potassium auride in Cmcm, #63; vdW-DF-cx; mean atomic volume 32.0 Å^3/atom
Cu3AsS4 in P-43m, +0.8% biaxial strain in the (001) plane; PET-OMAD-S (machine-learned potential); frequency of the lowest Γ-point optical mode (negative values denote imaginary frequencies) 73.35 1/cm
Pt$_3$Si$_2$ in R$\bar{3}$m, #166; DFT-PBEsol (remark: without LO-TO splitting); top zone-centre optical mode 446 1/cm
In$_2$Al$_3$N$_3$P$_2$ in R3m, #160; DFT-PBEsol; incompressibility 108 GPa
Be$_2$Cd$_3$STe$_4$ in R3m, #160; DFT-PBEsol; formation energy -0.28 eV per atom
lanthanum oxide in R$\bar{3}$, #148; HISS; calculated E$_{gap}$ 5.61 eV [experiment: La2O3 (P-3m1): band gap = 6.0 eV (approximate)]
Sc$_2$FeCuCo$_4$C$_2$ in I4/mmm, #139; SevenNet-l3i5 (machine-learned potential) (remark: doubtful: the cell and its end members may not have kept one structure); ScFeCo$_2$C–ScCuCo$_2$C mixing energy (P4/mmm endmembers as reference) 2.892 meV per atom
monoclinic C1 N2 Ta2 W1 in No. 6; PET-OMAD-S (machine-learned potential); frequency of the lowest Γ-point optical mode (negative values denote imaginary frequencies) 142.6 1/cm
TiTaCSe$_2$ in P3m1, #156; r2SCAN+D3(BJ); mass density 7.921 g/cm3; average nearest-neighbor distance ⟨d$_{NN}$⟩ 2.359 angstrom; cell parameter a 3.287 angstrom; unit-cell parameter c 8.935 angstrom; average Ti-site bond length (3 nearest neighbors) 2.238 angstrom
Li$_4$ZnCuAl$_2$ in Cmmm, #65; DFT (r2SCAN); calculated E$_{gap}$ 0.00 eV
CsAg2RhF6 in R-3, -0.8% uniaxial strain along [11-20]; DFT (r2SCAN); mean atomic volume 17.6 Å^3/atom
BaCdOSe in P63mc, +1.5% biaxial strain in the (0001) plane; DFT (r2SCAN); mean atomic volume 25.8 Å^3/atom
Ti$_2$NbCu$_3$ in P$\bar{6}$m2, #187; DFT (r2SCAN); formation energy 0.19 eV per atom
ZrAuLi$_2$ in Pmm2, #25; HSEsol+SOC; calculated E$_{gap}$ 0.00 eV
MgB2Se3S in Cm; DFT-PBEsol; mean atomic volume 19.0 Å^3/atom
KMnSe$_2$ in I$\bar{4}$m2, #119; DFT-PBEsol; frequency of the lowest Γ-point optical mode (negative values denote imaginary frequencies) 76.07 1/cm